Calculations on Ba4CoNi3Ga8 (Cm) with HSE yield a density of states within about 0.4 eV of the Fermi energy of 0.480 states/eV per atom.